Calculated properties

- quadruple perovskite Cu<sub>3</sub>Fe<sub>4</sub>LuO<sub>12</sub>, Pt substitutional on Cu, substitution level 1/6: r²SCAN (remark: doubtful) density of states within about 0.4 eV of the Fermi level 0.261 states/eV per atom, spin polarisation near the Fermi level 21.76 %, net spin moment of the cell 29.08 μB, largest spin moment on one atom 3.523 μB
- NSc<sub>2</sub>, (001)-oriented slab, ≈7-Å-thick layer: r²SCAN work function 2.86 eV
- (110) Al<sub>5</sub>TaTi<sub>4</sub> surface [P4/mmm], 7.9 Å thick layer: r²SCAN surface energy 1.88 J/m2
- Zn3Mo2O9 [P21/m], H substituting for O (site 7 of 7), 1 in 18: HSE (remark: doubtful: two programs disagree under PBEsol) largest spin moment on one atom 0.462 μB